DFT results

Within DFT (PBEsol), CdMnSeTe in R3m (remark: not the ground state) is found to have a formation energy of -0.22 eV/atom.
monoclinic ordered Sc₀.₅In₀.₅N in No. 12 was studied in DFT-LDA (remark: doubtful: it includes the strain energy of another functional's geometry), where its formation energy equals -1.16 eV/atom.
monoclinic YScIn₂N₄ in No. 12 was studied in MACE-MPA-0+D3(BJ) (machine-learned potential), where its formation energy equals -0.91 eV/atom.
A sheet of Al2TeSe was studied in DFT-LDA (remark: doubtful: it includes the strain energy of another functional's geometry), where its formation energy equals -0.45 eV/atom.
monoclinic Sb₃GaSe₄Te₂ in No. 8 was studied in rev-vdW-DF2, where its formation energy equals -0.23 eV/atom.
Within DFT (PBEsol), Al2InGaTe4 in I222 is found to have a formation energy of -0.15 eV/atom.
Within PBE+D3, SrPbGeO4 in P212121 is found to have a formation energy of -2.00 eV/atom.
Within DFT (PBEsol), tetragonal ScV₄N₅ in No. 123 (remark: doubtful: it includes the strain energy of another functional's geometry) is found to have a formation energy of -0.77 eV/atom.